Simulation summary

Calculations on Ag(111) on MgF2(100) (rutile structure) with r2SCAN+rVV10 yield an interfacial distance of 2.68 Å.

With r2SCAN+rVV10 with HSE06 band edges, we obtain for cubic NaCl(100) grown on cubic AlP(100) a hole barrier from NaCl into AlP of -3.87 eV and an electron barrier from AlP into NaCl of 0.547 eV.

Calculations on cubic Ca2Nb2O7(110) grown on cubic BaSnO3(110) with r2SCAN+rVV10 with HSE06 band edges yield a hole barrier from Ca2Nb2O7 into BaSnO3 of 1.52 eV and an electron barrier from BaSnO3 into Ca2Nb2O7 of 1.87 eV.

Calculations on tetragonal BaMoO4(101) grown on rhombohedral Sb2Te3(0001) with r2SCAN+rVV10 with HSE06 band edges yield a hole barrier from BaMoO4 into Sb2Te3 of -2.50 eV and an electron barrier from Sb2Te3 into BaMoO4 of 2.81 eV.

Calculations on a tetragonal HfSiO4(110)/orthorhombic Ca2Ge(100) stack with r2SCAN+rVV10 yield an interfacial work of separation of 0.820 J m⁻², a shortest interatomic distance across the interface of 2.25 Å and an interface dipole (ID) of 1.26 eV.

With r2SCAN+rVV10 with HSE06 band edges, we obtain for monoclinic InTaO4(010) grown on HfO2(100) [Pca21] a hole barrier from InTaO4 into HfO2 of -0.128 eV and an electron barrier from HfO2 into InTaO4 of -0.809 eV.

With r2SCAN+rVV10 with HSE06 band edges, we obtain for P42/mnm Bi2MgO6(110) on Fm-3m NaCl(110) a hole barrier from Bi2MgO6 into NaCl of 0.123 eV and an electron barrier from NaCl into Bi2MgO6 of -5.49 eV.

With r2SCAN+rVV10 with HSE06 band edges, we obtain for Pmc21 InGaN2(010) [wurtzite (10-10)] on Pmc21 AlInN2(010) [wurtzite (10-10)] a hole barrier from InGaN2 into AlInN2 of 0.358 eV and an electron barrier from AlInN2 into InGaN2 of -0.562 eV.